r²SCAN with spin–orbit coupling gives Ca6Sn2NF (space group Fm-3m, cubic) a valence-band spin-orbit splitting ΔSO of 0.36 eV, a spin splitting ΔEVB of 0.00 meV, a valence-band spin-splitting coefficient α of 0.00 eV Å, a spin splitting ΔCB of 0.00 meV and a conduction-band spin-splitting coefficient α of 0.00 eV Å.
r2SCAN gives MgPd2Ga2 (space group P4/mbm, tetragonal) an average Mg Bader charge of 1.55 e, an average Pd Bader charge of -1.03 e and an average Ga Bader charge of 0.26 e.
r2SCAN predicts that La2Ru2B2C (space group C2/m, monoclinic) has a volume per atom of 16.9 A^3/atom.
r2SCAN gives Ir2AuSi4 (space group R-3m) an Ir 5d partial density of states at the Fermi level per eV per Ir atom of 0.29, an Au 5d partial density of states at the Fermi level per eV per Au atom of 0.10 and a Si 3p partial density of states at the Fermi level per eV per Si atom of 0.32.
r²SCAN shifted to the HSE06 gap with spin–orbit coupling predicts that Tl2CdGeTe4 (space group I-42m, tetragonal) has a real part of the refractive index at 589 nm with the electric field perpendicular to c of 3.67 and an index of refraction along c at a wavelength of 589 nm of 4.30.
r²SCAN+rVV10 predicts that FeTa2S6 (space group Cm, monoclinic) has an electron effective mass m* of 1.90 m_0.
r2SCAN predicts that SrY(BO3)2 (space group C2/c, monoclinic) has a total magnetic moment per atom of 0.10 Bohr magnetons per atom.
r2SCAN predicts that Nb7P4 (space group C2/m, monoclinic) has an average imaginary part of the interband relative permittivity (800–2500 nm) of 54.
r2SCAN predicts that Y6MgIn (space group P4/mmm, tetragonal) has a R at λ = 450 nm of 40 %, a R at λ = 550 nm of 54 %, a R at λ = 633 nm of 60 % and a R at λ = 650 nm of 61 %.
r²SCAN+rVV10 gives Ba2PtSi (space group R3m) an interband contribution to ε2 at 0.5 eV of 34, an interband contribution to ε2 at 0.75 eV of 22, an interband contribution to ε2 at 1 eV of 33, an interband contribution to ε2 at 1.25 eV of 23, an interband contribution to ε2 at 1.5 eV of 17 and an interband contribution to ε2 at 2 eV of 8.1.
r²SCAN+rVV10 gives C4H6CdO2S4 (space group C2/c, monoclinic) an electron effective mass m* of 3.40 m_0.
r2SCAN gives BaPt2Ge2 (space group C2/m, monoclinic) a CIELAB lightness of 74, a CIELAB a* of -3, a color parameter b* of 8 and a chroma C* of 9.
r2SCAN gives Cu3(SeO3)2Cl2 (space group P-1, triclinic) a slope of Eg versus pressure of -37.8 meV/GPa, a theoretical band-gap deformation potential dE_g/d ln V of 1.07 eV, a theoretical dE_g^dir/d ln V of 0.77 eV, a log-log slope of magnetic moment versus volume of 0.07 and a bulk modulus of 28.2 GPa.
r²SCAN+rVV10 shifted to the HSE06 gap gives KMgIrCl6 (space group P-31c, trigonal) an E_onset (direct absorption, α = 1/μm) of 3.93 eV, a theoretical absorption onset energy minus bandgap of 0.03 eV, an E_onset (direct absorption, α = 10/μm) of 4.04 eV, an absorption coefficient at 589 nm from direct transitions of 0.00 per μm and an ideal solar cell efficiency for a 0.5 μm thick absorber with direct absorption only of 0.1 %.
r2SCAN predicts that Hf2Cu3Au (space group P4mm, tetragonal) has a resistivity–mean free path product along the worst axis of 34.2 ×10⁻¹⁶ Ω m² and a spin polarization P of the electric current of -8 %.
r2SCAN predicts that La2NiRh4Ge3 (space group P-4m2, tetragonal) has a minimum rhodium–germanium bond distance d_min of 2.48 Å, a minimum nickel–rhodium bond distance d_min of 2.49 Å and a minimum lanthanum–rhodium bond distance d_min of 3.20 Å.
r2SCAN predicts that LiCaGaP2 (space group C2/m, monoclinic) has a conduction-band density-of-states effective mass of 1.2 m_0, a Nc at 300 K of 3.5e+19 cm⁻³, a splitting between the lowest and second-lowest conduction bands of 0.48 eV, a mh of 0.43 m_0, a hole DOS effective mass of 1.2 m_0 and a valence-band effective DOS at 300 K of 3.1e+19 cm⁻³.
r2SCAN predicts that K2NbSi6O15 (space group P-1, triclinic) has a K 3p PDOS per atom integrated over occupied states of 6.0, a K 3p-band center vs. VBM (occupied states) of -14.92 eV, a Nb 4d PDOS per atom integrated over occupied states of 2.8, a Nb 4d-band center vs. VBM (occupied states) of -5.12 eV, a Si 3p PDOS per atom integrated over occupied states of 0.9 and a Si 3p-band center vs. VBM (occupied states) of -8.31 eV.
r2SCAN gives Fe2VS3 (space group P21/m, monoclinic) a T_ord (mean field) of 2090 K, an asymptotic Curie temperature of -526 K, a magnon bandwidth of 699 meV and a maximum magnon velocity of 35 km s⁻¹.
r2SCAN gives Hf2N (space group I41/amd, tetragonal) a hafnium electric field gradient (Vzz) of 22.2 ×10²¹ V/m², an EFG asymmetry parameter η at the Hf site of 0.64, an absolute value of eQV_zz/h at the hafnium nucleus of 1805 MHz, a highest ν_NQR(Hf) of 370 MHz, a nitrogen electric field gradient (Vzz) of 0.60 ×10²¹ V/m² and an EFG asymmetry parameter η at the N site of 0.00.
r2SCAN gives KOsOF4 (space group C2/m, monoclinic) a total magnetic moment per atom of 0.00 Bohr magnetons per atom.
r2SCAN gives CaNi3PdB (space group P6/mmm) a C_abs/V of a small sphere in water (400–700 nm) of 19 μm²/μm³ and a C_abs/V of a small sphere in water (700–1350 nm) of 6.0 μm²/μm³.
r2SCAN gives Hg3PF6 (space group P-31m, trigonal) an average Hg Bader charge of 0.31 e, an average P Bader charge of 3.99 e and an average F Bader charge of -0.82 e.
r2SCAN gives Ca2LaIr2 (space group Immm, orthorhombic) a Fermi-level density of states of 0.48 per eV per atom.
r2SCAN predicts that Ta3Nb4Mo (space group P4/mmm, tetragonal) has a Ta 5d partial density of states at the Fermi level per eV per Ta atom of 1.08, a Nb 4d partial density of states at the Fermi level per eV per Nb atom of 1.01 and a Mo 4d partial density of states at the Fermi level per eV per Mo atom of 0.78.
r2SCAN predicts that BaRhCuSb2 (space group P4/nmm, tetragonal) has a hyperbolic window width of 0.00 eV and an average imaginary part of the interband relative permittivity (800–2500 nm) of 21.
r²SCAN+rVV10 predicts that KNa2SbI6 (space group R3, rhombohedral) has an absolute value of eQV_zz/h at the antimony nucleus of 5.26 MHz and a highest ν_NQR(Sb) of 1.58 MHz.
r²SCAN with spin–orbit coupling gives ordered Sr3Sb1.5P0.5 (space group P21/c, monoclinic) a spin splitting ΔEVB of 0.00 meV, a valence-band spin-splitting coefficient α of 0.00 eV Å, a spin splitting ΔCB of 0.00 meV and a conduction-band spin-splitting coefficient α of 0.00 eV Å.
HSE06 predicts that K3RuO4F (space group I4/mcm, tetragonal) has a theoretical direct gap Eg^dir of 2.73 eV.
HSE06 gives K2Mg5Pb3 (space group I4/mmm, tetragonal) a theoretical bandgap of 0.00 eV.
r²SCAN+rVV10 predicts that K6NbTlAs4 (space group Pnma, orthorhombic) has an As 4s PDOS per atom integrated over occupied states of 1.7, an As 4s-band center vs. VBM (occupied states) of -9.38 eV, an As 4p PDOS per atom integrated over occupied states of 4.2 and an As 4p-band center vs. VBM (occupied states) of -1.23 eV.
r²SCAN+U predicts that LiCaTiF6 (space group Cc) has a theoretical direct gap Eg^dir of 2.09 eV.